Q: What does r2SCAN with spin–orbit coupling give for hole carriers in Sr$_5$Nb$_4$O$_{15}$ [P$\bar{3}$c1] (remark: The holes are so heavy that they may hop rather than move in bands, which the calculation assumes)?
A: The Seebeck coefficient at 600 K and a carrier concentration of 1e+18 cm⁻³ is 820 μV K⁻¹, the Seebeck coefficient at 600 K and a carrier concentration of 1e+19 cm⁻³ is 622 μV K⁻¹, the Seebeck coefficient at 600 K and a carrier concentration of 1e+20 cm⁻³ is 423 μV K⁻¹ and the Seebeck coefficient at 600 K and a carrier concentration of 1e+21 cm⁻³ is 224 μV K⁻¹.

Q: What does HSE06 with spin–orbit coupling give for holes in Cs2NaGaF6 [R-3m] (remark: The holes are so heavy that they may hop rather than move in bands, which the calculation assumes)?
A: The Seebeck coefficient at 600 K and a carrier concentration of 1e+18 cm⁻³ is 885 μV K⁻¹, the Seebeck coefficient at 600 K and a carrier concentration of 1e+19 cm⁻³ is 687 μV K⁻¹, the Seebeck coefficient at 600 K and a carrier concentration of 1e+20 cm⁻³ is 488 μV K⁻¹ and the Seebeck coefficient at 600 K and a carrier concentration of 1e+21 cm⁻³ is 293 μV K⁻¹.